- splitting of a free PCl₂(SH) molecule into neutral PCl(SH) and Cl fragments: PBE0-D3(BJ)//ωB97X-D3(BJ) (remark: not checked against measurements) D_0 3.22 eV
- splitting of a free GeF(NH₂)₂ molecule into neutral Ge(NH₂)₂ and F fragments: r2SCAN-D4//ωB97X-D3(BJ) (remark: not checked against measurements) D_0 3.44 eV
- gas-phase dissociation i-Si4H10 → SiH(SiH3)2 + SiH3: r2SCAN-D4//ωB97X-D3(BJ) (remark: not checked against measurements) D_0 2.92 eV
- the gas-phase dissociation Al(SiMe3)Cl2 → Al(SiMe3)Cl + Cl: CCSD(T)//ωB97X-D3(BJ) (remark: not checked against measurements) D_0 5.03 eV
- gas-phase dissociation Si(iPr)F3 → Si(iPr)F2 + F: CCSD(T)//ωB97X-D3(BJ) (remark: not checked against measurements) D_0 7.08 eV
- splitting of a free RuF₃Cl molecule into neutral RuF₂Cl and F fragments: CCSD(T)//ωB97X-D3(BJ) (remark: not checked against measurements; some of this molecule's thresholds have a large triples correction; a ground state's spin is unsure) D_0 3.17 eV
- the gas-phase dissociation In(OMe) → In + OCH3: PBE0-D3(BJ)//ωB97X-D3(BJ) (remark: not checked against measurements) D_0 3.23 eV
- the gas-phase dissociation Sn(OH)(OiPr) → Sn(OH) + OiPr: CCSD(T)//ωB97X-D3(BJ) (remark: not checked against measurements) D_0 3.72 eV
- GeCl₃(NC₄H₈)(g) dissociating to GeCl₃(g) and NC₄H₈(g), ligand: pyrrolidino: PBE0-D3(BJ)//ωB97X-D3(BJ) (remark: not checked against measurements) D_0 2.88 eV
- gas-phase dissociation SiF2(NHtBu) → SiF(NHtBu) + F: ωB97M-V//ωB97X-D3(BJ) (remark: not checked against measurements) D_0 4.36 eV
- splitting of a free IrO(OH) molecule into neutral Ir(OH) and O fragments: CCSD(T)//ωB97X-D3(BJ) (remark: not checked against measurements; some of this molecule's thresholds have a large triples correction; includes a large, rough spin-orbit shift) D_0 6.06 eV
- splitting of a free SiH₂(OH)₂ molecule into neutral SiH(OH)₂ and H fragments: CCSD(T)//ωB97X-D3(BJ) (remark: not checked against measurements) D_0 4.05 eV
- gas-phase dissociation MgMe(OH) → Mg(OH) + CH3: CCSD(T)//ωB97X-D3(BJ) (remark: not checked against measurements) D_0 2.74 eV
- splitting of a free SbCl₂(NCO) molecule into neutral SbCl(NCO) and Cl fragments: r2SCAN-D4//ωB97X-D3(BJ) (remark: not checked against measurements) D_0 3.40 eV
- gas-phase dissociation Sn(iPr)(NMe2) → Sn(iPr) + NMe2: r2SCAN-D4//ωB97X-D3(BJ) (remark: not checked against measurements) D_0 2.57 eV
- the gas-phase dissociation SiMe2(NiPr2) → SiMe2 + NiPr2: ωB97M-V//ωB97X-D3(BJ) (remark: not checked against measurements) D_0 2.66 eV
- the gas-phase dissociation SnF(dmamp) → SnF + dmamp, dmamp: 1-dimethylamino-2-methyl-2-propoxo: r2SCAN-D4//ωB97X-D3(BJ) (remark: not checked against measurements) D_0 4.03 eV
- gas-phase dissociation SiMe2(NEtMe) → SiMe(NEtMe) + CH3: PBE0-D3(BJ)//ωB97X-D3(BJ) (remark: not checked against measurements) D_0 2.17 eV
- the gas-phase dissociation PH2(iPr) → PH2 + iPr: r2SCAN-D4//ωB97X-D3(BJ) (remark: not checked against measurements) D_0 2.50 eV
- the gas-phase dissociation MoCl3(OMe) → MoCl3 + OCH3: B2GP-PLYP-D3(BJ)//ωB97X-D3(BJ) (remark: not checked against measurements) D_0 3.44 eV
- the gas-phase dissociation Rh(acac)(CO) → Rh(acac) + CO, acac: acetylacetonato: B2GP-PLYP-D3(BJ)//ωB97X-D3(BJ) (remark: not checked against measurements; a ground state's spin is unsure) D_0 2.52 eV
- the gas-phase dissociation VOF → VF + O: B2GP-PLYP-D3(BJ)//ωB97X-D3(BJ) (remark: not checked against measurements) D_0 6.63 eV
- the gas-phase dissociation IrH(CO)4 → Ir(CO)4 + H: B2GP-PLYP-D3(BJ)//ωB97X-D3(BJ) (remark: not checked against measurements) D_0 3.13 eV
- the gas-phase dissociation Et2S → CH3CH2SCH2CH2 + H, parent molecule: diethyl sulfide: ωB97M-V//ωB97X-D3(BJ) (remark: not checked against measurements) D_0 4.25 eV